Computed values

[G0W0 from r²SCAN (with r²SCAN's spin-orbit coupling added)] Hf2S3Se3 (Pm): calculated least direct gap by G0W0 with spin-orbit coupling = 1.71 eV, calculated excess of the least direct gap over the band gap by G0W0 with spin-orbit coupling = 0.35 eV
[HSE06+D3] AlS3Tm (Ama2) (remark: 4f moments left out): magnetic moment = 0.00 μB/atom
[r2SCAN meta-GGA] (001)-oriented AlSr2Zn surface (Amm2) (remark: on the first side of (001), next to Al, Sr and Zn): energy of N2's fragments side by side in r2SCAN = -2.51 eV
[r2SCAN meta-GGA] (114)-oriented Al4NiZn surface (I4/mcm), without spin polarization: work function = 4.37 eV
[HSE06 hybrid DFT] AlCuP2S6 (C2): calculated band gap = 2.70 eV
[r2SCAN meta-GGA] (001)-oriented Ba2GaNSn surface (P21/m): work function = 2.36 eV
[band alignment in G0W0 (on r²SCAN's bands)] (10-1)-oriented AlLi5O8Si2 surface (C2): ionisation energy by G0W0 at the most stable face = 9.30 eV, electron affinity by G0W0 = 0.88 eV
[the study of adsorption in HSE06+D4 (starting from r²SCAN's structures)] (0001)-oriented Al3SiY2 surface (R-3m): adsorption energy of Cl by HSE06+D4 = -2.42 eV